Simulation summary

We ran r2SCAN on an In atom (bonded to 6 O; to 5 O without the defect; 3.41 Å from the defect) at an O vacancy holding one H (charge -1; as H on metal; the missing O was bonded to 1 In and 2 Ga; nearest metals Ga at 1.8 Å, In at 2.4 Å, Ga at 2.8 Å, In at 3.4 Å and Ga at 3.5 Å) in amorphous In-Ga-Zn-O (In:Ga:Zn = 3:2:1) (remark: not checked against measurements; a learned potential made the glass; it may ionize in a larger cell; metals trap two of the electrons, and in HSE06 such forms are almost never as stable as charge +1; without the cell's charged background, about 0.2 eV higher per unit of positive charge; with the core hole its sign may differ) and found that its initial-state In 1s binding-energy shift (relative to its element's mean in the defect-free film) is -0.17 eV and its initial-state In 1s binding-energy shift (relative to the same atom without the defect) is -0.29 eV.
When an In atom (bonded to 5 O; 2.85 Å from the defect) at interstitial H (charge +1; as a hydroxyl; nearest metals Ga at 2.6 Å, In at 2.7 Å, In at 2.8 Å, In at 2.9 Å and Zn at 3.3 Å) in amorphous In-Ga-Zn-O (In:Ga:Zn = 5:1:6) is calculated with r2SCAN (remark: not checked against measurements; a learned potential made the glass; without the cell's charged background, about 0.2 eV higher per unit of positive charge; with the core hole its sign may differ), the initial-state In 1s binding-energy shift (relative to its element's mean in the defect-free film) is 0.50 eV and the initial-state In 1s binding-energy shift (relative to the same atom without the defect) is 0.39 eV.
We ran r2SCAN on an In atom (bonded to 5 O and 1 H; to 6 O without the defect; 2.40 Å from the defect) at an O vacancy holding two H (charge 0; as two H on metals; the missing O was bonded to 4 In; nearest metals In at 1.7 Å, In at 2.4 Å, In at 2.4 Å, In at 2.8 Å and Zn at 3.7 Å) in amorphous In-Zn-O with In:Zn = 2:1 (remark: not checked against measurements; a learned potential made the glass; includes a lasting rearrangement of the glass; with the core hole its sign may differ) and found that its initial-state In 1s binding-energy shift (relative to its element's mean in the defect-free film) is 0.27 eV and its initial-state In 1s binding-energy shift (relative to the same atom without the defect) is 0.43 eV.
When an In atom (bonded to 5 O and 1 H; to 5 O without the defect; 2.11 Å from the defect) at an O vacancy holding two H (charge 0; as two H on metals; the missing O was bonded to 3 In and 1 Ga; nearest metals Ga at 1.9 Å, In at 2.3 Å, In at 2.4 Å, In at 2.8 Å and Zn at 3.3 Å) in low-density amorphous InGaZnO4 (5.53 g/cm³) is calculated with r2SCAN (remark: not checked against measurements; a learned potential made the glass; includes a lasting rearrangement of the glass; with the core hole its sign may differ), the initial-state In 1s binding-energy shift (relative to its element's mean in the defect-free film) is -0.19 eV and the initial-state In 1s binding-energy shift (relative to the same atom without the defect) is 0.06 eV.
We ran r2SCAN on an In atom (bonded to 5 O; to 6 O without the defect; 2.54 Å from the defect) at an O vacancy holding one H (charge +1; as H on metal; the missing O was bonded to 1 In and 3 Ga; nearest metals Ga at 1.9 Å, Ga at 2.1 Å, Ga at 2.5 Å, In at 2.5 Å and Ga at 3.2 Å) in amorphous In-Ga-Zn-O (In:Ga:Zn = 1:4:1) (remark: not checked against measurements; a learned potential made the glass; without the cell's charged background, about 0.2 eV higher per unit of positive charge; with the core hole its sign may differ) and found that its initial-state In 1s binding-energy shift (relative to its element's mean in the defect-free film) is 0.36 eV and its initial-state In 1s binding-energy shift (relative to the same atom without the defect) is 0.30 eV.
When an In atom (bonded to 6 O; 3.83 Å from the defect) at an O vacancy (charge 0; the missing O was bonded to 4 In; nearest metals In at 1.9 Å, In at 1.9 Å, In at 2.3 Å, In at 2.4 Å and In at 3.8 Å) in amorphous In-Zn-O with In:Zn = 5:1 is calculated with r2SCAN (remark: not checked against measurements; a learned potential made the glass; it may ionize in a larger cell; with the core hole its sign may differ), the initial-state In 1s binding-energy shift (relative to its element's mean in the defect-free film) is -0.15 eV and the initial-state In 1s binding-energy shift (relative to the same atom without the defect) is -0.05 eV.
We ran r2SCAN on an In atom (bonded to 6 O; 3.04 Å from the defect) at interstitial H (charge -1; as a hydroxyl; nearest metals In at 2.6 Å, Zn at 2.8 Å, In at 2.8 Å, In at 2.9 Å and In at 3.0 Å) in amorphous In-Ga-Zn-O (In:Ga:Zn = 3:1:1) (remark: not checked against measurements; a learned potential made the glass; it may ionize in a larger cell; metals trap two of the electrons, and in HSE06 such forms are almost never as stable as charge +1; includes a lasting rearrangement of the glass; without the cell's charged background, about 0.2 eV higher per unit of positive charge; with the core hole its sign may differ) and found that its initial-state In 1s binding-energy shift (relative to its element's mean in the defect-free film) is -0.04 eV and its initial-state In 1s binding-energy shift (relative to the same atom without the defect) is 0.13 eV.
When an In atom (bonded to 4 O; to 5 O without the defect; 3.06 Å from the defect) at an O vacancy holding two H (charge +2; as one H on metal and a hydroxyl; the missing O was bonded to 4 In; nearest metals In at 2.2 Å, In at 2.2 Å, In at 2.5 Å, Zn at 3.0 Å and In at 3.1 Å) in amorphous In-Ga-Zn oxide (In:Ga:Zn = 2:1:3) is calculated with r2SCAN (remark: not checked against measurements; a learned potential made the glass; includes a lasting rearrangement of the glass; without the cell's charged background, about 0.2 eV higher per unit of positive charge; with the core hole its sign may differ), the initial-state In 1s binding-energy shift (relative to its element's mean in the defect-free film) is 0.50 eV and the initial-state In 1s binding-energy shift (relative to the same atom without the defect) is 0.62 eV.
We ran r2SCAN on an In atom (bonded to 6 O; 3.74 Å from the defect) at interstitial H (charge +1; as a hydroxyl; nearest metals Ga at 2.4 Å, In at 2.6 Å, In at 2.7 Å, In at 3.4 Å and In at 3.6 Å) in amorphous In-Ga oxide (In:Ga = 3:1) (remark: not checked against measurements; a learned potential made the glass; without the cell's charged background, about 0.2 eV higher per unit of positive charge; with the core hole its sign may differ) and found that its initial-state In 1s binding-energy shift (relative to its element's mean in the defect-free film) is 0.02 eV and its initial-state In 1s binding-energy shift (relative to the same atom without the defect) is 0.03 eV.
We ran r2SCAN on an In atom (bonded to 6 O; to 5 O without the defect; 2.50 Å from the defect) at interstitial H (charge +1; as a hydroxyl; nearest metals In at 2.5 Å, In at 2.6 Å, In at 2.6 Å, In at 2.7 Å and Ga at 2.8 Å) in amorphous In-Ga-Zn oxide (In:Ga:Zn = 4:1:1) (remark: not checked against measurements; a learned potential made the glass; without the cell's charged background, about 0.2 eV higher per unit of positive charge; with the core hole its sign may differ) and found that its initial-state In 1s binding-energy shift (relative to its element's mean in the defect-free film) is 0.06 eV and its initial-state In 1s binding-energy shift (relative to the same atom without the defect) is 0.16 eV.
When an In atom (bonded to 6 O; 3.45 Å from the defect) at an O vacancy holding two H (charge +2; as one H on metal and a hydroxyl; the missing O was bonded to 2 In, 1 Ga and 1 Zn; nearest metals In at 2.2 Å, Zn at 2.2 Å, In at 2.3 Å, Ga at 2.3 Å and In at 3.4 Å) in amorphous In-Ga-Zn-O (In:Ga:Zn = 5:1:3) is calculated with r2SCAN (remark: not checked against measurements; a learned potential made the glass; without the cell's charged background, about 0.2 eV higher per unit of positive charge; with the core hole its sign may differ), the initial-state In 1s binding-energy shift (relative to its element's mean in the defect-free film) is 0.23 eV and the initial-state In 1s binding-energy shift (relative to the same atom without the defect) is 0.20 eV.
When an In atom (bonded to 6 O; 3.70 Å from the defect) at an O vacancy with one H 6.0 Å away (charge -1; as H on metal; the missing O was bonded to 1 In and 2 Ga; the metals nearest to the vacant site are In at 2.0 Å, Zn at 2.3 Å, Ga at 2.5 Å, Ga at 3.0 Å and In at 3.1 Å) in amorphous In-Ga-Zn oxide (In:Ga:Zn = 2:3:1) is calculated with r2SCAN (remark: not checked against measurements; a learned potential made the glass; it may ionize in a larger cell; metals trap two of the electrons, and in HSE06 such forms are almost never as stable as charge +1; without the cell's charged background, about 0.2 eV higher per unit of positive charge; with the core hole its sign may differ), the initial-state In 1s binding-energy shift (relative to its element's mean in the defect-free film) is -0.07 eV and the initial-state In 1s binding-energy shift (relative to the same atom without the defect) is 0.23 eV.
When an In atom (bonded to 6 O; to 5 O without the defect; 3.65 Å from the defect) at an O vacancy with one H 2.1 Å away (charge -1; as H on metal; the missing O was bonded to 3 Ga; the metals nearest to the vacant site are Ga at 1.7 Å, In at 1.7 Å, Ga at 2.7 Å, Ga at 3.3 Å and Ga at 3.4 Å) in amorphous In-Ga oxide (In:Ga = 1:1) is calculated with r2SCAN (remark: not checked against measurements; a learned potential made the glass; metals trap two of the electrons, and in HSE06 such forms are almost never as stable as charge +1; includes a lasting rearrangement of the glass; without the cell's charged background, about 0.2 eV higher per unit of positive charge; with the core hole its sign may differ), the initial-state In 1s binding-energy shift (relative to its element's mean in the defect-free film) is -0.18 eV and the initial-state In 1s binding-energy shift (relative to the same atom without the defect) is -0.33 eV.
When an In atom (with a share of the trapped electrons; neighbours O at 2.17, 2.19, 2.20 and 2.39 Å; nearest metal In at 2.97 Å; 1.95 Å from the defect) at an O vacancy with one H 3.6 Å away (charge -1; as H on metal; the missing O was bonded to 3 In and 1 Zn; the metals nearest to the vacant site are In at 1.7 Å, In at 2.0 Å, In at 2.3 Å, In at 3.5 Å and In at 3.9 Å) in amorphous In-Ga-Zn oxide (In:Ga:Zn = 10:1:1) is calculated with r2SCAN (remark: not checked against measurements; a learned potential made the glass; it may ionize in a larger cell; metals trap two of the electrons, and in HSE06 such forms are almost never as stable as charge +1; without the cell's charged background, about 0.2 eV higher per unit of positive charge; with the core hole its sign may differ), the initial-state In 1s binding-energy shift (relative to its element's mean in the defect-free film) is 0.20 eV and the initial-state In 1s binding-energy shift (relative to the same atom without the defect) is 0.09 eV.
We ran r2SCAN on an In atom (bonded to 5 O; 3.91 Å from the defect) at an O vacancy holding two H (charge +2; as one H on metal and a hydroxyl; the missing O was bonded to 2 In and 1 Zn; nearest metals In at 1.8 Å, Zn at 2.5 Å, Zn at 2.7 Å, In at 2.8 Å and Zn at 3.2 Å) in amorphous In-Ga-Zn oxide (In:Ga:Zn = 2:1:2) (remark: not checked against measurements; a learned potential made the glass; the structure isn't a minimum in HSE06; includes a lasting rearrangement of the glass; without the cell's charged background, about 0.2 eV higher per unit of positive charge; with the core hole its sign may differ) and found that its initial-state In 1s binding-energy shift (relative to its element's mean in the defect-free film) is 0.38 eV and its initial-state In 1s binding-energy shift (relative to the same atom without the defect) is 0.23 eV.
When an In atom (neighbours O at 2.07, 2.08, 2.12, 2.17 and 2.21 Å; nearest metal In at 3.12 Å; 2.23 Å from the defect) at an O vacancy (charge +2; the missing O was bonded to 3 In; nearest metals In at 2.0 Å, In at 2.1 Å, In at 2.2 Å, In at 3.4 Å and In at 3.6 Å) in a-In2O3 is calculated with r2SCAN (remark: not checked against measurements; a learned potential made the glass; without the cell's charged background, about 0.2 eV higher per unit of positive charge; with the core hole its sign may differ), the initial-state In 1s binding-energy shift (relative to its element's mean in the defect-free film) is 0.03 eV and the initial-state In 1s binding-energy shift (relative to the same atom without the defect) is 0.39 eV.
We ran r2SCAN on an In atom (bonded to 6 O; 3.95 Å from the defect) at an O vacancy holding two H (charge 0; as two H on metals; the missing O was bonded to 3 Ga; nearest metals Ga at 1.9 Å, Ga at 2.3 Å, Ga at 2.4 Å, Ga at 2.9 Å and Ga at 3.0 Å) in amorphous In-Ga oxide (In:Ga = 1:2) (remark: not checked against measurements; a learned potential made the glass; with the core hole its sign may differ) and found that its initial-state In 1s binding-energy shift (relative to its element's mean in the defect-free film) is -0.66 eV and its initial-state In 1s binding-energy shift (relative to the same atom without the defect) is -0.12 eV.
We ran r2SCAN on an In atom (bonded to 4 O; to 5 O without the defect; 2.21 Å from the defect) at an O vacancy (charge +2; the missing O was bonded to 4 In; nearest metals In at 2.2 Å, In at 2.3 Å, In at 2.4 Å, In at 2.8 Å and Zn at 3.2 Å) in amorphous In-Zn-O with In:Zn = 1:1 (remark: not checked against measurements; a learned potential made the glass; without the cell's charged background, about 0.2 eV higher per unit of positive charge; with the core hole its sign may differ) and found that its initial-state In 1s binding-energy shift (relative to its element's mean in the defect-free film) is 0.49 eV and its initial-state In 1s binding-energy shift (relative to the same atom without the defect) is 0.27 eV.
We ran r2SCAN on an In atom (bonded to 6 O; 3.13 Å from the defect) at an O vacancy holding one H (charge -1; as H on metal; the missing O was bonded to 1 In and 3 Zn; nearest metals In at 1.5 Å, Zn at 1.8 Å, Zn at 1.9 Å, Zn at 2.2 Å and In at 3.3 Å) in amorphous In-Zn-O with In:Zn = 1:3 (remark: not checked against measurements; a learned potential made the glass; it may ionize in a larger cell; metals trap two of the electrons, and in HSE06 such forms are almost never as stable as charge +1; without the cell's charged background, about 0.2 eV higher per unit of positive charge; with the core hole its sign may differ) and found that its initial-state In 1s binding-energy shift (relative to its element's mean in the defect-free film) is -0.02 eV and its initial-state In 1s binding-energy shift (relative to the same atom without the defect) is 0.01 eV.
We ran r2SCAN on an In atom (with a share of the trapped electrons; neighbours O at 2.10, 2.14, 2.23 and 2.36 Å; nearest metal In at 2.86 Å; 3.39 Å from the defect) at interstitial H (charge -1; as a hydroxyl; nearest metals Zn at 2.6 Å, Ga at 2.7 Å, In at 2.7 Å, In at 2.7 Å and Zn at 3.1 Å) in amorphous In-Ga-Zn-O (In:Ga:Zn = 2:1:1) (remark: not checked against measurements; a learned potential made the glass; it may ionize in a larger cell; metals trap two of the electrons, and in HSE06 such forms are almost never as stable as charge +1; without the cell's charged background, about 0.2 eV higher per unit of positive charge; with the core hole its sign may differ) and found that its initial-state In 1s binding-energy shift (relative to its element's mean in the defect-free film) is 0.03 eV and its initial-state In 1s binding-energy shift (relative to the same atom without the defect) is 0.66 eV.
We ran r2SCAN on an In atom (bonded to 6 O; 2.71 Å from the defect) at interstitial H (charge -1; as a hydroxyl; nearest metals Ga at 2.4 Å, In at 2.5 Å, In at 2.7 Å, In at 2.7 Å and In at 2.8 Å) in amorphous In-Ga-O with In:Ga = 2:1 (remark: not checked against measurements; a learned potential made the glass; metals trap two of the electrons, and in HSE06 such forms are almost never as stable as charge +1; without the cell's charged background, about 0.2 eV higher per unit of positive charge; with the core hole its sign may differ) and found that its initial-state In 1s binding-energy shift (relative to its element's mean in the defect-free film) is -0.39 eV and its initial-state In 1s binding-energy shift (relative to the same atom without the defect) is 0.01 eV.
When an In atom (bonded to 6 O; 2.98 Å from the defect) at interstitial H (charge -1; as a hydroxyl; nearest metals Zn at 2.3 Å, Zn at 2.4 Å, Ga at 2.6 Å, In at 2.6 Å and In at 3.0 Å) in amorphous In-Ga-Zn-O (In:Ga:Zn = 1:3:2) is calculated with r2SCAN (remark: not checked against measurements; a learned potential made the glass; metals trap two of the electrons, and in HSE06 such forms are almost never as stable as charge +1; without the cell's charged background, about 0.2 eV higher per unit of positive charge; with the core hole its sign may differ), the initial-state In 1s binding-energy shift (relative to its element's mean in the defect-free film) is -0.10 eV and the initial-state In 1s binding-energy shift (relative to the same atom without the defect) is 0.03 eV.
When an In atom (with a share of the trapped electrons; neighbours O at 2.10, 2.12, 2.15 and 2.24 Å; nearest metal Ga at 2.62 Å; 5.06 Å from the defect) at interstitial H (charge -1; as a hydroxyl; nearest metals In at 2.5 Å, Ga at 2.6 Å, Ga at 2.6 Å, In at 3.0 Å and Ga at 3.2 Å) in amorphous In-Ga-O with In:Ga = 1:5 is calculated with r2SCAN (remark: not checked against measurements; a learned potential made the glass; metals trap two of the electrons, and in HSE06 such forms are almost never as stable as charge +1; without the cell's charged background, about 0.2 eV higher per unit of positive charge; with the core hole its sign may differ), the initial-state In 1s binding-energy shift (relative to its element's mean in the defect-free film) is -0.18 eV and the initial-state In 1s binding-energy shift (relative to the same atom without the defect) is -0.49 eV.